{"compound": "bare α-Al2O3(0001)", "system": "surface Al atom (bonded to 6 O; 0.7 Å below the adsorbate-free surface's top heavy atom) beside reacted SiMeCl3 (split into CH3Cl2Si (on Al and O) and Cl (on Al)), coverage 0.73 per nm²", "method": "HSE06 ΔSCF on r²SCAN+rVV10 geometries", "remark": "its lab check passed, but had no case like this; other products may be lower", "Al 2p3/2 chemical shift referenced to the substrate's own Al 2p3/2 line [eV]": 0.16}
{"compound": "bare AlN(10-10)", "system": "surface Al atom (bonded to 3 N, and to O of the adsorbate; level with the adsorbate-free surface's top heavy atom; Al-N 1.80 to 1.90 Å, Al-adsorbate O 1.86 Å) beside reacted acetic acid (split into C2H3O2 (on Al) and H (on N)), coverage 1.08 per nm²", "method": "r²SCAN ΔSCF on r²SCAN+rVV10 geometries", "remark": "its lab check passed, but had no case like this; other products may be lower", "Al 2p3/2 chemical shift referenced to the substrate's own Al 2p3/2 line [eV]": 0.42, "initial-state contribution to the substrate-referenced aluminum 2p3/2 binding-energy shift [eV]": 0.15, "Al 2p3/2 core-level shift from the substrate line (final-state part only) [eV]": 0.27}